theta-Ga2Cu by LDA → electronic density of states near the Fermi level (within about 0.4 eV) 0.240 states/eV per atom
Ni2LuB2C (I4/mmm, No. 139), N-on-B substitution (N(B)), 10% N doping by GGA-PBE (remark: doubtful: the average over energy may be far from the value at the Fermi level itself, and can even change the other way) → electronic density of states near the Fermi level (within about 0.4 eV) 0.431 states/eV per atom
Ti2BaAs2O (P4/mmm, No. 123), neutral Ti interstitial (Ti(i)), 24-site supercell by MS2 → electronic density of states near the Fermi level (within about 0.4 eV) 0.629 states/eV per atom
InPdAu3Sn3 (Pm), Sb substituting for Sn (next to 3 Au, 2 Pd and 2 Sn), 16.7% Sb by r²SCAN → electronic density of states near the Fermi level (within about 0.4 eV) 0.355 states/eV per atom
BiIn (P4/nmm, No. 129), +0.5% biaxial strain in the (001) plane by LDA → electronic density of states near the Fermi level (within about 0.4 eV) 0.375 states/eV per atom
L10 IrV (P4/mmm, No. 123), neutral Ir vacancy (Vac(Ir)), 32-atom supercell at +0.75% (001) epitaxial strain by LDA → electronic density of states near the Fermi level (within about 0.4 eV) 1.070 states/eV per atom
Al6MoNb (P4/mmm, No. 123), neutral Al vacancy (V(Al)) (next to 8 Al and 4 Nb), 32-site supercell by PBEsol+U (remark: doubtful) → electronic density of states near the Fermi level (within about 0.4 eV) 0.189 states/eV per atom
Ti2HfN3 (Immm, No. 71), P-on-N substitution (P(N)) (site 2 of 2), 16.7% P doping by r2SCAN+rVV10 → electronic density of states near the Fermi level (within about 0.4 eV) 0.399 states/eV per atom
LaFeSi (P4/nmm), neutral C interstitial, 24-atom cell by GGA-PBEsol → electronic density of states near the Fermi level (within about 0.4 eV) 0.888 states/eV per atom
InAl3Sb4 (Pm-3m, No. 221) by GGA-PBE (remark: doubtful) → electronic density of states near the Fermi level (within about 0.4 eV) 0.512 states/eV per atom
PdCo3Si4 (R3, No. 146) by GGA-PBE → electronic density of states near the Fermi level (within about 0.4 eV) 0.351 states/eV per atom
HfTiCN (R3m, No. 160), Ta-on-Hf substitution (Ta(Hf)), site fraction 1/7 by GGA-PBEsol → electronic density of states near the Fermi level (within about 0.4 eV) 0.294 states/eV per atom